Calculated properties

An F atom (bonded to 2 Hf of the surface) of reacted F2 (split into 2 × F (on Hf)) on fluorinated monoclinic HfO2(001), with 7.6 bridging F per nm² (coverage 0.95 per nm²) was studied in r²SCAN ΔSCF on r²SCAN+rVV10 geometries (remark: not checked against measurements; one of several forms of this termination; the surface is metastable, as it has a lower form; other products may be lower), where its core-level F 1s binding-energy shift (relative to F bonded to F in gaseous F2) equals -5.59 eV, its initial-state part of the F 1s shift (relative to F bonded to F in gaseous F2) equals -2.77 eV and its final-state (screening) part of the F 1s shift (relative to F bonded to F in gaseous F2) equals -2.82 eV.
An F atom (bonded to B) of intact adsorbed BF3 on hydroxylated wurtzite ZnO(0001), with 5.6 bridging OH per nm² (coverage 0.92 per nm²) was studied in HSE06 ΔSCF on r²SCAN+rVV10 geometries (remark: not checked against measurements; the slab has an unscreened polarization field; a bond of the surface opens), where its core-level F 1s binding-energy shift (relative to F bonded to B in gaseous BF3) equals -5.68 eV.
Within PBEsol ΔSCF on r²SCAN+rVV10 geometries, an F atom (bonded to Zr of the surface) of reacted SF4 (split into F3S (on O and Zr) and F (on Zr)) on bare monoclinic-phase ZrO₂ (1̄11) substrate (surface concentration Γ = 0.75 nm⁻²) (remark: not checked against measurements; other products may be lower) is found to have a core-level F 1s binding-energy shift (relative to F bonded to S in gaseous SF4, a mean over 4 such atoms) of -4.76 eV.
Within PBEsol ΔSCF on r²SCAN geometries, F on O's site next to F on O's site in cubic Sc2O3 (space group Ia-3) (charge -2, atom: F with 3 Sc at 2.13 to 2.19 Å, 1 F at 2.38 Å and 3 O at 2.40 to 2.74 Å, part of the defect) (remark: such values missed their lab check, which had only other elements) is found to have a core-level F 1s binding-energy shift (relative to F on O's site at charge +1) of -2.21 eV.
An F atom (bonded to C, and to Ti of the surface) of intact adsorbed CHF3 on clean anatase TiO₂(101) surface (surface concentration Γ = 0.86 nm⁻²) was studied in PBEsol ΔSCF on r²SCAN+rVV10 geometries (remark: not checked against measurements), where its core-level F 1s binding-energy shift (relative to F bonded to C in gaseous CHF3) equals -1.28 eV.
An F atom (in C4HF5, which has no bond to the surface; bonded to C; F-C 1.32 Å; one of 4 alike) of reacted hexafluorobutadiene (split into C4HF5 (with H from the slab, with no bond to the surface) and HF (with H from the slab, with no bond to the surface)) on TiN(111), with a full layer of O in the places of the next N, and H on one O in three (coverage 1.08 per nm²) was studied in PBEsol ΔSCF on r²SCAN+rVV10 geometries (remark: not checked against measurements; an idealized termination; other products may be lower), where its core-level F 1s binding-energy shift (relative to F bonded to C in gaseous C4F6, F-C 1.31 Å, after adding the adsorbate-free surface's work function) equals -3.64 eV.
An F atom (in a molecule with no bond to the surface; bonded to C; F-C 1.31 Å; one of 4 alike) of intact adsorbed hexafluorobutadiene on amorphous SiO2 with 4.1 OH per nm² (coverage 0.69 per nm²) was studied in PBEsol ΔSCF on r²SCAN+rVV10 geometries (remark: not checked against measurements; one small patch, and a learned potential made the glass; the surface is metastable, as it has a lower form), where its core-level F 1s binding-energy shift (relative to F bonded to C in gaseous C4F6, F-C 1.31 Å) equals -0.87 eV.
Within RPBE ΔSCF on r²SCAN+rVV10 geometries, an F atom (in C4F4; bonded to C; F-C 1.31 Å; one of 2 alike) of reacted hexafluorobutadiene (split into 2 × F (on Al) and C4F4 (on Al and Ni)) on bare (110) face of NiAl (surface concentration Γ = 1.08 nm⁻²) (remark: not checked against measurements; other products may be lower) is found to have a core-level F 1s binding-energy shift (relative to F bonded to C in gaseous C4F6, F-C 1.31 Å, after adding the adsorbate-free surface's work function) of -2.56 eV.
An F atom (bonded to Ir of the surface) of reacted SF4 (split into F3S (on Ir) and F (on Ir)) on bare Ir(111) (coverage 0.98 per nm²) was studied in PBEsol ΔSCF on r²SCAN+rVV10 geometries (remark: not checked against measurements; other products may be lower), where its core-level F 1s binding-energy shift (relative to F bonded to S in gaseous SF4, a mean over 4 such atoms, after adding the adsorbate-free surface's work function) equals -6.35 eV.
An F atom (in F5Mo; bonded to Mo, and to Cu of the surface; F-Mo 1.94 Å, F-surface Cu 2.14 Å; one of 2 alike) of the adsorbed product of the step MoF6 → MoF5* + F* on clean Cu(111) (surface concentration Γ = 1.14 nm⁻²) was studied in r²SCAN ΔSCF on r²SCAN+rVV10 geometries (remark: not checked against measurements; may be in another magnetic state; the product may have lower forms), where its core-level F 1s binding-energy shift (relative to F bonded to Mo in gaseous MoF6, after adding the adsorbate-free surface's work function) equals -5.05 eV, its initial-state part of the F 1s shift (relative to F bonded to Mo in gaseous MoF6, after adding the adsorbate-free surface's work function) equals -1.29 eV and its final-state (screening) part of the F 1s shift (relative to F bonded to Mo in gaseous MoF6, after adding the adsorbate-free surface's work function) equals -3.76 eV.
An F atom (bonded to Hf; one of 2 alike) of intact adsorbed HfF4 on a-Si₂N₂O whose surface holds 1.7 NH₂, 3.4 OH and 3.4 NH per nm² (surface concentration Γ = 0.85 nm⁻²) was studied in HSE06 ΔSCF on r²SCAN+rVV10 geometries (remark: not checked against measurements; one small patch, and a learned potential made the glass; the surface is metastable, as it has a lower form), where its core-level F 1s binding-energy shift (relative to F bonded to Hf in gaseous HfF4) equals -3.15 eV.
An F atom (bonded to Ta; F-Ta 1.84 Å) of intact adsorbed TaF5 on bare NiSi(010), in the setting Pnma, whose b is the shortest axis (coverage 0.89 per nm²) was studied in PBEsol ΔSCF on r²SCAN+rVV10 geometries (remark: not checked against measurements; the thin slab distorts; the surface is metastable, as it has a lower form; partly dissociated, with a bond stretched by over 18%; at best metastable, as a reacted form is lower), where its core-level F 1s binding-energy shift (relative to F bonded to Ta in gaseous TaF5, a mean over 5 such atoms, after adding the adsorbate-free surface's work function) equals -2.68 eV.